With r2SCAN, we obtain for a neutral B monovacancy in α-MoB2 (24-atom cell) (remark: doubtful: the average over energy may be far from the value at the Fermi level itself, and can even change the other way) an electronic density of states near the Fermi level (within about 0.4 eV) of 0.435 states/eV per atom.

With HSE12s+SOC, we obtain for a (110)-oriented film of Ru4RhAl5 (about 9 Å thick ({310} on the underlying cubic axes), with Ga for the outermost Al) a theoretical electronic band gap of 0.0 eV.

Calculations on FeW7B4 in Imma (middle pair) with HSE06 yield an electronic density of states near the Fermi level (within about 0.4 eV) of 0.356 states/eV per atom, a spin polarization near the Fermi level of -5.94 %, a net spin magnetic moment per cell of 5.211 μ_B and a maximum local spin moment of 3.029 μ_B.

Calculations on a W-on-Ta substitution in Ta2Nb2Mn in I4/mmm (1 in 10) with r2SCAN+SOC yield an electronic density of states near the Fermi level (within about 0.4 eV) of 0.793 states/eV per atom.

With DSH, we obtain for a neutral H monovacancy in KSrRhH6 in F-43m (36-atom cell) a theoretical gap between the highest occupied and lowest unoccupied levels of 2.961 eV, a net spin magnetic moment per cell of 1 μ_B and a maximum local spin moment of 0.286 μ_B.

With PBEsol, we obtain for an In-on-Y substitution in YB4 in P4/mbm (1 in 8) an a of 7.065 Å, a unit cell dimension c of 4.025 Å and a relative variation of the volume per atom of 0.926 %.

With r2SCAN, we obtain for a Cd-on-In substitution in FePd6In in P4/mmm (1 in 4) an electronic density of states near the Fermi level (within about 0.4 eV) of 0.672 states/eV per atom, a spin polarization near the Fermi level of -17.73 %, a net spin magnetic moment per cell of 18.36 μ_B and a maximum local spin moment of 3.588 μ_B.

Calculations on a neutral Y monovacancy in SrCa2YPt in P4/mmm (30-atom cell, from the pure elements) with PBEsol yield a formation enthalpy of 1.5 eV.

With PET-OMat-S (machine-learned potential), we obtain for a Ga-on-Cr substitution in AlB2-type CrB2 (1 in 8) a substitution energy E_sub of 3.6 eV.

With HSE06, we obtain for a neutral Pt-on-Ta antisite in TaRuPtPd in Pmmm (32-atom cell) an electronic density of states near the Fermi level (within about 0.4 eV) of 0.584 states/eV per atom.

Calculations on FeCo4Pd3Pt3Cu in Pm with r2SCAN yield a mass per unit volume of 12.95 g/cm3, an average nearest-neighbour interatomic distance of 2.625 Å, a unit cell dimension c of 10.88 Å, a β (conventional cell) of 90.03 deg, a mean Pt–neighbor distance (12 nearest neighbors) of 2.667 Å and a mean Pd–neighbor distance (12 nearest neighbors) of 2.678 Å.

Calculations on a Li-on-Au substitution (site 4 of 5) in Mg3Au12In in P4/mmm (1 in 24) with optB88-vdW yield an electronic density of states near the Fermi level (within about 0.4 eV) of 0.308 states/eV per atom.

With r2SCAN+rVV10, we obtain for a (11-20) slab of BaOsF6 in R-3m (7.5 Å film) a theoretical electronic band gap of 0.7 eV.

With BLYP, we obtain for a (10-10)-oriented film of Ca3IrAl3Si2 (about 12 Å thick (on the ordered crystal's own axes), with Sr for the outermost Ca) an electronic density of states near the Fermi level (within about 0.2 eV) of 0.613 states/eV per atom.

With HSE06, we obtain for a (100) slab of Zr2Co2Sn in P4/mbm (7.1 Å film) a vacuum work function of 3.4 eV.

Calculations on a (101) slab of FeNi5 in P4/mmm (11.9 Å film) with SOGGA yield a vacuum work function of 4.7 eV.

With HSE06, we obtain for a neutral Te vacancy in a sheet of WSTe (48-atom cell) (remark: doubtful) a valence band maximum below the vacuum level of 6.1 eV.

With r2SCAN, we obtain for a (110) slab of Ca3LaGe2 in Pmc21 (4.2 Å film) a vacuum work function of 2.7 eV.

Experimentally, SrAl4O7 (C2/c) has an optical gap of 5.11 eV (powder, doped with 15% Dy3+, combustion synthesis, UV absorption). Calculations on SrAl4O7 in C2/c with DD-r2SCANH yield a theoretical widest DOS gap near the Fermi level EF of 7.747 eV and a theoretical gap between the highest occupied and lowest unoccupied levels of 7.747 eV.

Calculations on ordered Al0.5Ga1.5Ge2O7 in P1 with PBEsol yield a formation energy referenced to the C2/c phases of Al2Ge2O7 and Ga2Ge2O7 of 1.021 meV atom⁻¹.

Calculations on a neutral Ni-on-W antisite in WRhPtNi in I-4m2 (32-atom cell, from the pure elements) with LDA (remark: doubtful: it includes the strain energy of another functional's geometry) yield a formation enthalpy of 1.2 eV.

With r2SCAN+SOC, we obtain for a Sb-on-Ge substitution in Pt2Ge in I4/mmm (1 in 8) an electronic density of states near the Fermi level (within about 0.4 eV) of 0.275 states/eV per atom.

Calculations on a neutral C interstitial defect in LaRh6Se8 in R-3 (30-atom cell) with r2SCAN yield a maximum atomic displacement in the host lattice of 1.112 Å.

Calculations on a (100) slab of LiAgMoO4 in I-4 (7.6 Å film) with r2SCAN yield a γ_surf of 0.3 J m-2.

Calculations on a Ge-on-Al substitution (13-fold site) in TiFe2Al5 in I4/mmm (1 in 20) with PBEsol (remark: doubtful: it relaxed to a cell whose proportions differ from the given one's by over 8%) yield an electronic density of states near the Fermi level (within about 0.4 eV) of 0.828 states/eV per atom, a spin polarization near the Fermi level of -25.36 %, a net spin magnetic moment per cell of 4.6 μ_B and a maximum local spin moment of 0.933 μ_B.

Calculations on a neutral C interstitial defect in tI32-BaGe3 (32-atom cell, from the pure elements) with SevenNet-l3i5 (machine-learned potential) yield a formation enthalpy of 1.7 eV.

Calculations on Fe2Co8Ni5Pd in Cm with PBEsol yield a magnetic moment of 1.3 μ_B/atom.

Calculations on a (110) slab of Cs2RbGaF6 in Fm-3m (6.5 Å film) with HISS yield a theoretical electronic band gap of 7.7 eV.

Calculations on Ag2GeSbS4 in Pmn21 with r2SCAN yield an electronic density of states near the Fermi level (within about 0.4 eV) of 0.113 states/eV per atom.

With r2SCAN, we obtain for H4MnO2Cl2 in C2/m (remark: not the ground state) a maximum local spin moment of 4.554 μ_B.

With HISS+SOC, we obtain for NbCoCuIn in F-43m (remark: doubtful: the gap is so narrow that the bands may be inverted) a directional harmonic mean hole mass ⟨1/mh*⟩⁻¹ of 0.840 m_e.

With r2SCAN+rVV10, we obtain for an Ag-on-Cr substitution in Cu3Au-type CrPt3 (1 in 8) an electronic density of states near the Fermi level (within about 0.4 eV) of 1.059 states/eV per atom, a spin polarization near the Fermi level of 44.58 % and a maximum local spin moment of 3.152 μ_B.